Calculated properties

amorphous In-Ga-Zn-O (In:Ga:Zn = 10:1:1), In atom (bonded to 5 O; 3.69 Å from the defect) at an O vacancy (charge 0; the missing O was bonded to 3 In and 1 Ga; nearest metals Ga at 1.7 Å, In at 1.9 Å, In at 2.4 Å, In at 2.9 Å and In at 3.5 Å) / LAK on r²SCAN geometries (remark: such values missed their lab check, which had only other elements; a learned potential made the glass) / ¹¹⁵In nuclear quadrupole coupling constant (C_Q): 159 MHz
monoclinic HfO₂, Ta substituting for Hf paired with Ba substituting for Hf, overall spin moment 1 μB when the defect charge is 0, 0 μB when it is -1, metastable arrangement when it is -1 / r2SCAN (remark: one charge is never the lowest (negative U); from an extrapolated curve; such values missed their lab check) / relaxation energy in charge state 0, from the equilibrium geometry of charge state -1: 0.92 eV / Huang–Rhys factor S for relaxation in charge state 0 from the geometry of charge state -1: 39
RuTi (Pm-3m), Zr migration by the vacancy mechanism, on Ti's site, paired with a vacancy of Ti / optB86b-vdW on r²SCAN geometries (remark: not checked against measurements) / solute–vacancy binding energy (positive = attractive): 0.14 eV
amorphous In-Ga-Zn oxide (In:Ga:Zn = 3:2:1), Ga atom (bonded to 4 O; to 6 O without the defect; 2.55 Å from the defect) at an O vacancy (charge 0; the missing O was bonded to 1 In, 2 Ga and 1 Zn; nearest metals Ga at 1.8 Å, In at 1.8 Å, Zn at 2.5 Å, Ga at 2.5 Å and Ga at 3.5 Å) / r2SCAN (remark: such values missed their lab check; a learned potential made the glass) / ⁷¹Ga C_Q: -19.5 MHz / electric field gradient asymmetry parameter: 0.41
Mo(NH₃)P on Mo/N-terminated β-Mo₂N(001) / optB88-vdW//rev-vdW-DF2 (remark: the same calculation in rev-vdW-DF2 missed its lab check) / energy of formation from Mo(s), NH₃(g), PH₃(g) and H₂(g): -1.97 eV
amorphous gallium zinc oxide with an atomic Ga:Zn ratio of 1:1, Zn atom (neighbours O at 1.88, 1.95, 2.03 and 2.10 Å; nearest metal Zn at 2.88 Å), non-defective cell, melt-quench realization 8 / r2SCAN (remark: not checked against measurements; a learned potential made the glass) / Zn 1s binding energy shift in the initial-state approximation, relative to the Zn mean in the pristine film: -0.04 eV
amorphous In-Ga-Zn oxide (In:Ga:Zn = 4:1:1), O atom (of those within 4 Å) whose 1s level changes most at an O vacancy (charge 0) / r²SCAN with a full core hole (remark: such values missed their lab check; a learned potential made the glass; some sites may ionize in a larger cell; some sites aren't minima in HSE06; some sites include a lasting rearrangement of the glass) / photon energy at which the O K-edge absorption cross-section rises to 0.25 Mb (mean of the 3 sites where the absorber is bonded to 3 In, 1 eV broadening, calibrated on the experimental ZnO peak): 530.99 eV / average O K-edge XAS onset for the 3 atoms with 3 In and 1 Zn nearest neighbors (σ_abs = 0.25 Mb, 1 eV broadening, calibrated against the measured peak of ZnO): 531.08 eV / photon energy at which the O K-edge absorption cross-section rises to 0.25 Mb (mean of the 6 sites where the absorber is bonded to 4 In, 1 eV broadening, calibrated on the experimental ZnO peak): 531.29 eV / O K-edge NEXAFS centroid position (528 to 548 eV, broadened by 1 eV, energy axis calibrated on the experimental ZnO peak, mean of 25 absorbing sites): 538.34 eV / O K-edge XANES centroid energy (min. of 25 sites, range 528–548 eV, broadening 1 eV, calibrated to the expt. ZnO peak): 537.50 eV / O K-edge absorption centroid (528–548 eV, 1 eV broadening, calibrated to the measured ZnO peak, maximum over 25 sites): 538.81 eV
Pb₂ZrTiO₆ (R3m), Mn substituting for Zr / HSE06 (remark: this method missed its lab check on levels) / zero-phonon line for electron capture in charge state -1: 2.02 eV / Franck–Condon relaxation energy on electron trapping by the -1 charge state: 1.70 eV / average vibrational quantum for electron capture by a centre of charge -1: 61 meV / classical barrier for nonradiative electron capture in the -1 charge state: 0.01 eV
YAG (Y3Al5O12) (Ia-3d), K on Al's site, on the 16a site with 6 O neighbours at a mean 1.92 Å / HSE06 (remark: a lower state may be missing) / zero-phonon line for electron capture in charge state -1: 4.70 eV / Franck–Condon relaxation energy on electron trapping by the -1 charge state: 1.49 eV / average vibrational quantum for electron capture by a centre of charge -1: 68 meV / lower bound on the Huang–Rhys factor S for electron capture in charge state -1: 21.8 / classical barrier for nonradiative electron capture in the -1 charge state: 1.74 eV / emission peak energy for radiative electron capture in charge state -1: 3.21 eV
RhAl (Pm3̄m), tensile loading in the [100] direction, uniaxial stress state / RPBE / true stress at 1% elongation: 1.86 GPa / true stress at 2.5% elongation: 3.56 GPa / true stress at 5% elongation: 5.45 GPa / true stress at 7.5% elongation: 8.03 GPa / true stress at 10% elongation: 10.4 GPa / true stress at 12.5% elongation: 12.6 GPa
Ru(CO)₅* on Al-terminated RuAl(100) precovered by CH₃* at 6.2 nm⁻², in-plane cell area 1.61 nm² / rev-vdW-DF2 (remark: this method missed its lab check on clean surfaces) / adsorption energy E_ads (negative = bound): -0.80 eV / shift in adsorption energy vs. the clean surface (positive if weaker): 1.38 eV
hydroxylated α-cristobalite SiO₂(101) with 4.9 single silanols per nm², reaction O-Mn(C5H5)* + H2O → O-Mn(OH)* + CpH (co-reactant's ligand exchange; following O-H* + MnCp2 → O-Mn(C5H5)* + CpH; the grafted Mn is bonded to one O and one OH of the surface), A = 1.63 nm² per surface cell / transition-state theory on rev-vdW-DF2//r²SCAN+rVV10 (remark: r2SCAN+rVV10 missed its lab check on barriers; a lower path may exist; the products lie above the transition state; the reference surface isn't in its lowest form; the reference surface relaxed to a lower form) / log10 of the gas-surface reaction rate in s⁻¹ per free site at a reactant gas pressure of 1 Torr and 100 °C: 3.7 / log10 of the gas-surface reaction rate in s⁻¹ per free site at a reactant gas pressure of 1 Torr and 200 °C: 3.3 / log10 of the gas-surface reaction rate in s⁻¹ per free site at a reactant gas pressure of 1 Torr and 300 °C: 3.0 / log10 of the gas-surface reaction rate in s⁻¹ per free site at a reactant gas pressure of 1 Torr and 400 °C: 2.9 / log10 of the surface reaction rate constant in s⁻¹, starting from the adsorbed state, at 100 °C: 6.8 / log10 of the surface reaction rate constant in s⁻¹, starting from the adsorbed state, at 200 °C: 8.0
zinc-blende GaAs (F-43m), Cu on Ga's site next to Si on As's site, in its lowest form at each charge / r2SCAN (remark: the pair may not be bound) / minimum eigenvalue of the elastic dipole tensor P(q = -3), electron chemical potential at the VBM (positive for a defect that expands the host): -1.2 eV / middle of the three eigenvalues of the elastic dipole P, charge state q = -3, Fermi level pinned at the VBM, P > 0 for expansion: -1.2 eV / P1 in the -3 charge state for EF = Ev (elastic dipole principal values ordered P1 ≥ P2 ≥ P3, positive for dilatation of the crystal): -0.9 eV
amorphous indium zinc oxide with an atomic In:Zn ratio of 1:2, O atom (bonded to 1 In and 2 Zn; 3.72 Å from the defect) at an O vacancy holding one H (charge +1; as H on metal; the missing O was bonded to 2 In and 2 Zn; nearest metals Zn at 1.9 Å, In at 2.1 Å, In at 2.2 Å, Zn at 2.7 Å and Zn at 3.4 Å) / r2SCAN (remark: not checked against measurements; a learned potential made the glass; includes a lasting rearrangement of the glass; without the cell's charged background, about 0.2 eV higher per unit of positive charge; with the core hole its sign may differ) / O 1s binding energy shift in the initial-state approximation, relative to the O mean in the pristine film: -0.38 eV / O 1s binding energy shift in the initial-state approximation, relative to the same atom without the defect: -0.07 eV
wurtzite GaN (P63mc), O on N's site next to a vacancy of N, net spin 0 μB at charge +2 and 1 μB at charge +1, in a metastable form at charge +2 / HISS (remark: the pair isn't bound at some charges; such values missed their lab check) / relaxation energy in charge state +2, from the equilibrium geometry of charge state +1: 0.85 eV / Huang–Rhys factor S for relaxation in charge state +2 from the geometry of charge state +1: 27 / energy of the effective phonon mode at charge +2, 1D configuration coordinate for the +2/+1 transition: 28 meV / relaxation energy in charge state +1, from the equilibrium geometry of charge state +2: 0.79 eV / Huang–Rhys factor S for relaxation in charge state +1 from the geometry of charge state +2: 25 / energy of the effective phonon mode at charge +1, 1D configuration coordinate for the +2/+1 transition: 28 meV
amorphous In-Ga-Zn oxide (In:Ga:Zn = 5:1:3), O atom (bonded to 2 In and 2 Zn; 3.40 Å from the defect) at interstitial H (charge +1; as a hydroxyl; nearest metals Zn at 2.6 Å, In at 2.6 Å, In at 2.7 Å, In at 2.7 Å and In at 2.8 Å) / LAK on r²SCAN geometries (remark: such values missed their lab check; a learned potential made the glass) / ¹⁷O QCC (C_Q): -1.06 MHz
interstitially incorporated Al in amorphous Ta₂N, inserted into the largest voids, then relaxed, average over sites / r2SCAN (remark: this method missed its lab check; a learned potential made the glass; a lower path may be missing; other atoms move most in some hops; the glass settled further at some sites; an estimate, as the glass settled further at some sites; single hops understate the barrier to diffusion) / E_sol at the saddle point of the easiest hop, referenced to bulk Al: 2.20 eV
amorphous gallium zinc oxide with an atomic Ga:Zn ratio of 1:2, O atom (of those within 4 Å) whose 1s level changes most at an O vacancy (charge 0) / r²SCAN with a full core hole (remark: such values missed their lab check; a learned potential made the glass; some sites include a lasting rearrangement of the glass) / site-averaged oxygen K-edge X-ray absorption centroid shift (5 sites bonded to 1 gallium and 3 zinc atoms, each referenced to the same atom without the defect): -0.02 eV / averaged shift in the mean absorption energy of the O K edge relative to the same atom without the defect, 8 sites bonded to 4 Zn: -0.01 eV
interstitial Si near the interface of SiO2 on Si3N4, 6.6 Å into the amorphous Si3N4 from interface 2, bonded to 4 N at charge +4, bonded to 1 H + 2 N + 1 Si at charge -2 / TASK (remark: one site in one model; the glass itself may hold the carrier; includes a wider rearrangement of the stack; its rebonding leaves an atom further out short of a bond; the defect moves or rebonds away from this site; not converged with the cell's size; the same calculation in HSE06 missed its lab check) / +4/+2 trap level above the valence band edge of amorphous Si₃N₄: 0.24 eV
diamond cubic Si, Ga substitutional paired with a B substitutional, spin state with total moment 0 μB for defect charge 0 and 1 μB for defect charge -1 / DD-r²SCAN (remark: the spin is unsure) / ΔQ (0/-1): 3.78 amu^½ Å / peak atomic displacement for the 0/-1 charge-state pair: 0.42 Å
amorphous In-Ga-Zn-O (In:Ga:Zn = 1:1:2), Ga atom (bonded to 4 O; 2.70 Å from the defect) at an O vacancy (charge +2; the missing O was bonded to 1 Ga and 3 Zn; nearest metals Zn at 2.2 Å, Zn at 2.3 Å, Zn at 2.3 Å, Ga at 2.7 Å and Zn at 3.2 Å) / HSE06 on r²SCAN geometries (remark: such values missed their lab check; a learned potential made the glass) / ⁷¹Ga C_Q: -24.1 MHz
hydroxylated β-Ga2O3(010), with 5.8 terminal OH and 5.8 bridging OH per nm², reaction OH* + NH3 → NH2* + H2O (surface group's replacement), 1.37 nm² cell / transition-state theory on rev-vdW-DF2//r²SCAN+rVV10 (remark: not checked against measurements; the barrier may be largely the molecule's release from another site; the products lie above the transition state) / log10 of the gas-surface reaction rate in s⁻¹ per free site at a reactant gas pressure of 1 Torr and 200 °C: 2.3 / log10 of the gas-surface reaction rate in s⁻¹ per free site at a reactant gas pressure of 1 Torr and 300 °C: 2.3 / log10 of the gas-surface reaction rate in s⁻¹ per free site at a reactant gas pressure of 1 Torr and 400 °C: 2.3 / log10 of the surface reaction rate constant in s⁻¹, starting from the adsorbed state, at 100 °C: 0.9 / log10 of the surface reaction rate constant in s⁻¹, starting from the adsorbed state, at 200 °C: 3.5 / log10 of the surface reaction rate constant in s⁻¹, starting from the adsorbed state, at 300 °C: 5.1
one carbon atom introduced into the amorphous Ru₇₀Ta₃₀ structure, in one cell, at the most stable site, with nearby atoms Ru 1.98, Ru 2.01, Ru 2.12, Ru 2.14, Ta 2.15, Ta 2.31 Å away, without zero-point energy / PBEsol on rescaled r²SCAN geometries (remark: not checked against measurements; a learned potential made the glass) / lowest-energy-site solution energy per atom vs. diamond: -0.33 eV
O(2×2)/Ru(0001) surface with hcp-site O at 1/4 ML coverage, P atom (bonded to 3 Cl, and to Ru of the surface) of intact adsorbed PCl3, coverage = 0.99/nm2 / r²SCAN ΔSCF on r²SCAN+rVV10 geometries (remark: not checked against measurements; at best metastable, as a reacted form is lower) / XPS chemical shift of P 2p3/2 vs. P bonded to 3 Cl in PCl₃(g) (adsorbate-free surface work function added): -2.52 eV / initial-state P 2p3/2 binding energy shift (vs. P bound to 3 Cl in gaseous PCl₃, work function of the adsorbate-free surface added): 0.70 eV / final-state (FS) term of the P 2p3/2 CLS (ref. P bound to 3 Cl in PCl₃ gas, adsorbate-free surface WF added): -3.22 eV
InGaZnO₄ (amorphous, surface OH: 6.9 nm⁻²), band of the O-H stretch of hydrogen-bonded OH bonded to Ga and In (one mode per cell) at the reacting site before the step O-H* + AlMe3 → O-AlMe2* + CH4, in-plane cell area of 1.2 nm² / PBEsol (remark: not checked against measurements; one small patch, and a learned potential made the glass; rough, from few k-points) / IR intensity per cell summed over both in-plane directions: 2200 km/mol
cubic BN (F-43m) with Se on 3.12% of the N sites (2.7×10²¹ cm⁻³), periodic array of neutral dopants, at the undoped r2SCAN lattice, site symmetry -43m / r2SCAN (remark: not checked against measurements) / mean nearest-neighbour distance of selenium: 1.848 Å / distance of Se from the ideal lattice position: 0.00 Å / mean nearest-neighbour distance at the substitution site in the pristine host: 1.563 Å
wurtzite AlN, interstitial H atom paired with Hf substituting for Al, charge -1, spin 1/2, about C1 symmetry, nucleus: Al with 4 N at 1.87 to 1.92 Å, 2.97 Å from the atom with the most spin / DD-PBE0 on HSE06 geometries / ²⁷Al nuclear quadrupole coupling constant (NQCC): -1.96 MHz / Voronoi spin population of the atom: 0.120 electrons
homogeneous gas-phase protolytic reaction between Al(CH₃)I₂ and HI producing AlI₃ and CH₄ / PW6B95-D3(BJ)//ωB97X-D3(BJ) / enthalpy of reaction at 298 K: -136.8 kJ/mol
non-polar orthorhombic (Pbcn) Hf0.5Zr0.5O2 with La on 3.12% of the cation sites and F on 1.56% of the anion sites, stress-free, one quasi-random Zr16Hf15LaO63F cell / HSE06 on r²SCAN+rVV10 geometries (remark: not checked against measurements) / computed E_gap (counting any defect levels): 6.2 eV
Mo₃Si (Pm3̄n), Be diffusing by the vacancy mechanism, on the Mo sublattice, in a pair with one Mo vacancy / r2SCAN (remark: not checked against measurements; an upper bound; activation energies built on it missed their lab check) / migration barrier in all three dimensions: 1.52 eV / highest transition-state energy among the impurity hops, referenced to the ground-state impurity–vacancy complex: 0.42 eV
HI adsorbed on Mo(110) precovered with 12.5 CO per nm², 1.12 nm² cell / rev-vdW-DF2 / internal I-H bond length of the adsorbate: 1.63 Å
Zn at the Σ5 (310)[001] symmetric tilt grain boundary in fcc Al, one solute atom per 1.01 nm² / r2SCAN (remark: only its sign was checked against measurements) / Δ(2γ_int) per solute atom in the Rice-Wang model, solute at its most stable site on either fracture surface (negative = embrittling): -0.12 eV / W_sep(segregated) − W_sep(clean), solute at the lowest-energy site on either fracture surface: -0.02 J/m2